Computed values

| Compound | System | Functional | Remark | Result |
|---|---|---|---|---|
| Si-N bond breaking by acid hydrolysis (H3O⁺ in water, Si3N4 cluster model Si(NH2)2(OH)-NH2) | 3 further explicit waters, etchant at 1 mol/L, associative path | ωB97M-V/SMD//B3LYP-D4 | this method missed its lab check; a structure keeps a stray imaginary mode | Eel(INT1, adduct) − Eel(separated reactants) -101.0 kJ/mol |
| amorphous InGaZnO4 quenched at 270 K/ps | H atom (neighbours Ga at 1.64 Å (which has 3 O), In at 2.22 Å (4 O), In at 2.38 Å (5 O); nearest O at 2.60 and 2.63 Å) at an O vacancy holding two H (charge 0; as two H on metals; the missing O was bonded to 2 In, 1 Ga and 1 Zn; nearest metals Ga at 1.8 Å, In at 2.2 Å, In at 2.3 Å, Zn at 2.3 Å and In at 3.6 Å) | HSE06 on r2SCAN geometries | such values missed their lab check, which had only other elements; a learned potential made the glass | C_Q (e²qQ/h) of ²H 0.058 MHz; ηQ 0.21 |
| TaN(100) (cubic, clean, distorted) | reacted AsH3 (split into AsH2 (on Ta) and H (on Ta)), coverage 0.65 per nm² | r2SCAN on r2SCAN+rVV10 geometries | the thin slab distorts; the surface is metastable, as it has a lower form; other products may be lower | work function with the adsorbate present 3.59 eV |
| 180° domain wall on the (11-20) plane in wurtzite Zn0.917Ca0.083O | the armchair inversion boundary, one random arrangement of 240 sites | LDA on r2SCAN+rVV10 geometries | not checked against measurements | domain wall energy 191 mJ/m²; mean Eb for domain wall motion by one step, wall kept flat 124 mJ/m² |
| aqueous reaction H2O + H14OSi9 (SMILES O[Si]12[SiH2][SiH]3[SiH2][SiH]([SiH2][SiH]1[SiH2]3)[SiH2]2) → H16O2Si9 (SMILES O[Si]1(O)[SiH2][SiH]2[SiH2][SiH]([SiH3])[SiH2][SiH]1[SiH2]2) | undissociated molecules at 1 mol/L in pure water, no explicit solvent | r2SCAN-D4/SMD//B3LYP-D4 | checked against only a few measurements | Gibbs free energy of reaction at 25 °C -69.8 kJ/mol |
| one fluorine atom introduced into the amorphous WSi2 structure | in one cell, at the most stable site, with nearby atoms Si 1.64, Si 2.47, Si 2.76 Å away | DFT-r2SCAN | a most stable site has a host atom moved to another place, and a lower one may have been missed; a learned potential made the glass | Bader charge QB of fluorine -0.93 e; approximate partial atomic volume of fluorine 13.4 Å^3; greatest distance moved by a host atom (one of the silicon atoms) 1.58 angstrom |
| monoclinic Ga2O3 | W-on-Ga substitution (WGa), on the Ga site with 6 O neighbours at a mean 2.00 Å, net spin 2 μB at charge +1 and 3 μB at charge 0 | HISS | the carrier changes its orbital on the way; such barriers missed their lab check, and real ones can be far lower | classical electron capture barrier at charge +1 from the configuration coordinate diagram 0.02 eV; Marcus-theory energy barrier to electron capture, initial charge +1 0.02 eV |
| reaction SiF* + H* → HF* + Si* on Mo/Si-terminated tetragonal MoSi2(110) | - | optB88-vdW//rev-vdW-DF2 | the same calculation in rev-vdW-DF2 missed its lab check; a lower path, on which other bonds change too, may exist | energy barrier measured from the isolated adsorbed reactants 2.07 eV |
| cyclo[CH(SiI3)CHCHCHCH] adsorbed on Si-terminated C49-TiSi2(021) (axes a < c < b) | - | detailed balance with unit sticking on optB88-vdW//rev-vdW-DF2 | the same calculation in rev-vdW-DF2 missed its lab check on binding energies | base-10 logarithm of the desorption rate constant in s⁻¹ at 200 °C 5.3; base-10 logarithm of the desorption rate constant in s⁻¹ at 300 °C 7.8; base-10 logarithm of the desorption rate constant in s⁻¹ at 400 °C 9.6 |
| coherent epitaxial Mo film on Al(111) | - | DFT-PBEsol | the same calculation in r2SCAN+rVV10 missed its lab check on wetting | formation energy per atom of monolayer 1 relative to the unstrained bulk metal (negative = wetting) 1.03 eV; film growth energy per atom for monolayer 2, referenced to the relaxed bulk metal 0.09 eV; film growth energy per atom for monolayer 3, referenced to the relaxed bulk metal 0.35 eV; Δγ for the first monolayer, bulk-metal reference 2.35 J/m²; binding energy per atom of the first monolayer relative to free atoms (positive = bound) 6.09 eV; energy per atom to bury the first monolayer beneath the top substrate layer -1.09 eV |
| TiN (100), bare | reaction MoF6 → MoF6* (between the inhibitors) at a full inhibitor layer of butanal (bound by butanal → C4H7O* + ½ H2; 5.6 per nm²), less one molecule per cell,, 1.78 nm² cell, gas at 10 Pa | transition-state theory on r2SCAN+rVV10 | not checked against measurements; a lower path may exist; from a constrained structure, not a true saddle; the top may be a constrained point on the way into the layer; with estimated vibrations | Arrhenius activation energy at 400 °C, relative to the adsorbed state 2.95 eV; log10 of the pre-exponential factor for the reaction from the adsorbed state in s⁻¹ at 400 °C 14.6; log10(k/s⁻¹) from the adsorbed state at 400 °C -7.5; log10 kr (reverse reaction, kr in s⁻¹) at 400 °C -5.6; log10 of the reaction probability at 400 °C 0.0 |
| the gas-phase reaction Ni(tmeda)Cl2 → Ni(CH3N(CH2)CH2CH2N(CH3)CH3)Cl + HCl | tmeda: tetramethylethylenediamine | ωB97M(2)//PBE0-D3(BJ) | the same calculation in ωB97M-V missed its lab check on main-group barriers; the saddle lies below the separated products; a bond opens before this saddle, over an unknown barrier | activation enthalpy at 298 K (one step) 206.5 kJ/mol |